Calculated properties

Al<sub>2</sub>FeRh<sub>3</sub> in P4/mmm, No. 123, ε<sub>biax</sub> = -2.4% in the (001) plane | LDA | volume per atom 13 Å³/atom
CoCr<sub>8</sub> in I4/mmm, No. 139, ε<sub>biax</sub> = +3% in the (001) plane | r²SCAN (remark: doubtful) | strain along the (001) plane normal -1.588 %
NTi<sub>2</sub>Zn in R-3m, No. 166 | r²SCAN | formation energy from the elements -1.2 eV atom⁻¹
C<sub>4</sub>O<sub>2</sub>Se<sub>4</sub> in P2<sub>1</sub>/c, No. 14, ε<sub>biax</sub> = -0.75% in the (010) plane | r2SCAN+D4 | CBM effective mass 2.42 mₑ